1. BAsS4 [I-4]: DFT-r2SCAN formation enthalpy -0.20 eV per atom
2. Sc3CuAu2Al3 [P-62m]: DFT-r2SCAN average volume per atom 17.7 Å³/atom
3. Ba3CdHf4O12 [I4/mmm]: DFT-HSE06 net spin moment 0.00 Bohr magnetons per atom
4. Ta3W4Mo2As [P4/nmm]: DFT-r2SCAN computed E_gap 0.00 eV
5. Na2PtS2 [Cmc21]: DFT-HSE06 computed smallest direct band-gap energy Eg,dir 2.82 eV, density 5.02 g/cc, formation energy with respect to competing phases -41 meV per atom
6. NaCuCo2O4 [P63/mmc]: DFT-r2SCAN computed smallest direct band-gap energy Eg,dir 1.73 eV
7. RbBaBO3 [C2/m]: DFT-r2SCAN r2SCAN electronic dielectric constant 3.01
8. Y2Au3Ga5 [P-4m2]: DFT-r2SCAN formation energy with respect to competing phases 46 meV per atom